Calculated properties

We ran DD-RSH-CAM on CdZnGeO$_{4}$ (No. 63) and found that its computed widest band gap in the vicinity of the Fermi level is 4.687 eV and its computed energy gap between occupied and unoccupied states is 4.687 eV.

When a substitutional Cd impurity at the Cu site in Sr$_{2}$CuO$_{2}$At (No. 166) (substituted fraction x = 1/4) is calculated with HSE06, the computed widest band gap in the vicinity of the Fermi level is 1.610 eV, the computed energy gap between occupied and unoccupied states is 0.476 eV, the net spin magnetic moment per cell is 1 μ_B and the maximum local spin moment is 0.174 μ_B.